Simulation summary

formula & case & functional & remark & ¹⁷O NMR quadrupolar coupling parameter C_Q [MHz] \\
\hline
InGaZnO4 in a low-density amorphous state at 5.53 g/cm³ & O atom (bonded to 1 In, 1 Ga and 1 Zn; to 2 In, 1 Ga and 1 Zn without the defect; 1.72 Å from the defect) at an O vacancy (charge +2; the missing O was bonded to 2 Ga and 1 Zn; nearest metals Ga at 1.8 Å, Zn at 2.0 Å, Ga at 2.1 Å, Ga at 3.3 Å and Ga at 3.7 Å) & LAK on r²SCAN geometries & such values missed their lab check; a learned potential made the glass & 5.01 \\